Crystal; Symmetry; Case; Functional; Mean outward shift of the defect site's first shell of neighbours [Å]; Largest shift of a host atom [Å]
Ir2CoNiAl4; P4/mmm; neutral Al-on-Ni antisite, 32-atom cell; r2SCAN; 0.092; 0.094
Ti7Nb3Ga3Sb3; P-62m, #189; neutral Ti vacancy (VTi) (8-fold site), supercell of 32 atoms; r2SCAN; -0.082; 0.174
WPt9In2; P4/mmm, #123; neutral Pt vacancy (VPt) (site 2 of 4), supercell of 24 atoms; r2SCAN; -0.042; 0.169
HfPd6In; P4/mmm, #123; neutral In vacancy (VIn), supercell of 32 atoms; r2SCAN; -0.012; 0.023
Y6Zn5Sn; Immm, #71; neutral Y vacancy (VY) (next to 2 Sn, 6 Y and 6 Zn), supercell of 24 atoms; PBEsol; -0.217; 0.680
MgLa2GeO6; R-3; neutral Mg-on-La antisite, 30-atom cell; r2SCAN; -0.329; 0.334
ordered Mg0.125Hg0.25Zn0.625S; P3m1, #156; neutral Hg vacancy (VHg) (site 1 of 2), supercell of 48 atoms; r2SCAN; -0.267; 0.326
CrTiWN3; P3m1, #156; neutral W vacancy (VW), supercell of 24 atoms; r2SCAN; 0.083; 0.214
Cd3Zn3STe5; P1, #1; neutral Cd vacancy (VCd) (site 1 of 3), supercell of 24 atoms; r2SCAN; -0.203; 0.246
NiAu2Zn; P4/mmm, #123; neutral Ni on the Au site (NiAu), supercell of 32 atoms; r2SCAN; -0.082; 0.133
In5AlN6; P3m1, #156; neutral Al on the In site (AlIn) (site 4 of 5), supercell of 36 atoms; r2SCAN; -0.217; 0.242
LuCuAl; P31m; neutral Al-on-Cu antisite (6-fold site), 27-atom cell; r2SCAN; 0.092; 0.101
Hf3S2SeTe3; P31m; neutral Se-on-Te antisite, 27-atom cell; r2SCAN+D3(BJ); -0.031; 0.039
HfAgZn14; Amm2; neutral Zn vacancy (next to 2 Ag, 2 Hf and 7 Zn), 32-atom cell; PBEsol; -0.075; 0.447
Y2Pd3AgAl4; P-4m2, #115; neutral Al vacancy (VAl) (site 2 of 3), supercell of 30 atoms; r2SCAN; -0.230; 0.232
InGa4Al2P7; R3m; neutral In-on-P antisite (site 3 of 7), 42-atom cell; r2SCAN; 0.212; 0.227